Simulation summary

| formula | symmetry | method | shear modulus [GPa] | Young's modulus [GPa] | Poisson ratio | density [g/cm³] | hydrostatic bulk modulus [GPa] | universal anisotropy index | expt. |
|---|---|---|---|---|---|---|---|---|---|
| triclinic C9H14N3O10S3Sm | P-1, No. 2 | r2SCAN+rVV10 | 10.5 | 27.4 | 0.31 | 2.32 | 22.1 | 1.7 | - |
| tetragonal Ti2VFe | P4/mmm, No. 123 | r2SCAN meta-GGA | 74.4 | 191 | 0.28 | 5.87 | 146 | 0.12 | - |
| C26H20Eu2N4O18 | P-1 | r2SCAN+rVV10 | 8.1 | 21.6 | 0.34 | 2.31 | 19.8 | 5.5 | - |
| monoclinic UO2(SeO4) | P21/c, No. 14 | r2SCAN meta-GGA | 20.9 | 47.0 | 0.12 | 5.45 | 17.5 | 2.5 | - |
| rhombohedral NaBa3PdO6 | R-3c, No. 167 | r2SCAN meta-GGA | 43.2 | 112 | 0.29 | 6.04 | 90.4 | 0.04 | - |
| rhombohedral Ti2Mn3Fe | R-3m, No. 166 | r2SCAN meta-GGA | 88.4 | 220 | 0.25 | 6.61 | 144 | 0.12 | - |
| tetragonal LaOCl | - | r2SCAN meta-GGA | 37.4 | 96.5 | 0.29 | 5.36 | 75.1 | 0.48 | density = 5.41 g/cm³ (PbFCl type, X-ray density from lattice constants, X-ray diffraction) |
| cubic Pt3Se4 | Fd-3m, No. 227 | r2SCAN meta-GGA | 32.0 | 88.0 | 0.38 | 10.3 | 118 | 0.01 | - |